First-principles data

Within r2SCAN meta-GGA, chalcopyrite copper indium disulfide (under 3 GPa) is found to have a computed band gap of 0.50 eV. Measurements on CuInS2 (tetragonal, I-42d) at ambient pressure find a band gap of 1.5 eV (direct). orthorhombic SeOF₂ (seleninyl difluoride) (space group Pca2₁) was studied in evGW@r2SCAN, where its computed band gap equals 7.96 eV.